First-principles data

| Crystal | Space group | System | Theory | Mean lateral strain ε_lat [%] |
|---|---|---|---|---|
| trigonal ordered Ge0.75Si0.25 | #164 | ε_[0001] = +0.8%, uniaxial | GGA-PBE | -0.105 |
| rhombohedral ordered LiCd0.5Zn0.5P | #160 | ε_[1-100] = -3%, uniaxial | GGA-PBE | 0.642 |
| tetragonal Ag2GaVTe4 | #82 | ε_[001] = +2%, uniaxial | DFT-LDA | -0.852 |
| hexagonal TaNbCo3Ga | #187 | ε_[0001] = -1.6%, uniaxial | GGA-PBE | 0.498 |
| delafossite AgAlO2 | #166 | ε_[0001] = -3.6%, uniaxial | GGA-PBEsol | 0.843 |
| trigonal ordered CdS0.375Te0.625 | #156 | ε_[0001] = +2%, uniaxial | GGA-PBEsol | -0.620 |
| Al2O3 | R3m | +2.4% uniaxial strain along [0001] | GGA-PBEsol | -0.356 |
| GeSi7C8 | P3m1 | -0.75% uniaxial strain along [0001] | GGA-PBE | 0.068 |
| rhombohedral CdScInO4 | #160 | ε_[0001] = +3%, uniaxial | GGA-PBE | -0.723 |
| hexagonal Cs4SnPI3 | #187 | ε_[0001] = +1%, uniaxial | GGA-PBE | -0.232 |
| trigonal ScVBr6 | #162 | ε_[1-100] = +1%, uniaxial | rVV10 | -0.169 |
| hexagonal FeCo9 | #187 | ε_[1-100] = +3%, uniaxial | GGA-PBE | -0.884 |